Simulation summary

We ran transition-state theory on ωB97M-V//r²SCAN+rVV10 on the reaction [C2H3O2]* + Zr(NMe2)4 → NMe2* + [C2H3O2]Zr(NMe2)3 (Zr(NMe2)4 = tetrakis(dimethylamido)zirconium) at a full inhibitor layer of acetic acid (bound by AcOH + OH* → C2H3O2* + H2O; 3.4 per nm²) on non-crystalline SiO2 with 4.1 surface OH groups per square nanometer (1.45 nm² periodic slab, gas held at 10 Pa) (remark: not checked against measurements; from a constrained structure, not a true saddle; one patch of a glass that a learned potential made; the slab has a lower form; with estimated vibrations) and found that its Arrhenius E_a of the reaction from the adsorbed state at 250 °C is 0.17 eV, its log10 of the forward rate constant from the adsorbed state (s⁻¹) at 250 °C is 11.4, its log10 of the reverse rate constant in s⁻¹ at 250 °C is 6.0 and its log10 of the reaction probability per impingement at T = 250 °C is -0.6. When hcp Sr in P6_3/mmc, #194 is calculated with RPBE + Boltzmann transport with electron-phonon scattering (remark: may not be converged), the a-axis phonon-limited resistivity at 295 K is 12.9 micro-ohm cm, the phonon-limited electrical resistivity along c at 295 K is 11.6 micro-ohm cm, the resistivity due to phonon scattering at T = 295 K (1/σ_avg, with σ averaged over directions) is 12.5 micro-ohm cm and the electron mean free path λ at 295 K, from the ρλ product and the phonon-limited resistivity is 25.2 nm. When interstitial H near the interfaces of the Si(110)/SiO2/HfO2 stack (2.7 Å into the amorphous SiO2 from interface 3, the second interface of SiO2 with HfO2, bonded to 1 O at charge +1, bonded to 1 Hf at charge -1, Fermi level at the VBM of Si, against H2 molecules) is calculated with r²SCAN (remark: one site in one model; not checked against measurements), the formation energy, charge state 0 is 2.25 eV. We ran ωB97M-V//ωB97X-D3(BJ) on gaseous SnCl2(O2CH) (name: dichloro(formato)tin) (remark: not checked against measurements) and found that its ionization energy (adiabatic) is 7.92 eV. We ran r²SCAN on r²SCAN+rVV10 geometries on an F atom (in C5H2F5O2; bonded to C; one of 4 alike) of reacted hexafluoroacetylacetone (enol) (split into C5H2F5O2 (on Ti) and F (on Ti)) on TiN(100) (clean surface) (coverage 0.86 × 10¹⁴ cm⁻²) (remark: other products may be lower) and found that its atoms-in-molecules (AIM) charge on F in the ground state is -0.67 e, its net Bader charge of the core-ionized fluorine atom, core-hole charge included is 0.03 e, its adsorbate Bader electron gain in the core-hole state (overstates charge transfer) is 0.50 and its range of initial-state F 1s core-level shifts among like atoms (max − min) is 0.16 eV. We ran rev-vdW-DF2 on the reaction NiCp(NO)* → Ni(Cp)* + NO* on Ni(111) (remark: this method puts whole depositions too far uphill) and found that its ΔE of reaction with adsorbates at infinite separation is -0.26 eV. We ran r²SCAN on the complex formed by interstitial oxygen and interstitial hydrogen in 4H-SiC (4H polytype, charge +1, Cs symmetry, local vibrational mode: the 4th highest of 7, a bend or wag of H across its bond to C) and found that its proportion of the vibrational mode's kinetic energy localised on the hydrogen of the defect is 0.75, its kinetic energy distribution (KED) fraction for one carbon atom 1.09 Å from the defect's hydrogen is 0.20 and its inclination to the c axis of the motion of the hydrogen atom in the defect is 90 deg. When polar orthorhombic (space group No. 29) Hf0.5Zr0.5O2 co-substituted with Y (6.25% of cation sites) and Ga (6.25% of cation sites) plus compensating O-site vacancies (3.12% of O sites) (cell and ions relaxed to zero stress, single Hf14Zr14Y2Ga2O62 SQS cell) is calculated with r²SCAN+rVV10, the effective coordination number of gallium is 5.1, the average bond length of Ga is 1.969 Å, the effective coordination number of oxygen is 3.3 and the average bond length of O is 2.123 Å.